Computed values

scandium indium aluminum oxide ScInAl₂O₆ [#146], -1% biaxial strain in the (0001) plane; PBEsol (remark: doubtful); orientationally averaged effective hole mass (harmonic average) 1.978 mₑ